ZnGaInO4 (#10), Hf_In–Hf_In pair, Ga and Zn ordered in rows, charge +2, on the In site with 6 O at 2.17 to 2.23 Å, atom: O with 1 Zn at 2.08 Å, 2 Hf at 2.09 to 2.18 Å and 1 In at 2.19 Å, 2.1 Å from the defect | PBEsol ΔSCF on r2SCAN geometries (remark: such values missed their lab check) | ΔE_B(O 1s) relative to the same site in the perfect lattice: 0.69 eV | O 1s XPS chemical shift vs. the mean of all oxygen sites in the defect-free crystal: 0.45 eV